DFT results

Crystal; Space group; Case; Method; Elastic strain energy [meV per atom]; σ (uniaxial, tension positive) [GPa]
Sn3Si2; R3m; +0.8% uniaxial strain along [11-20]; N12; 0.382; 0.612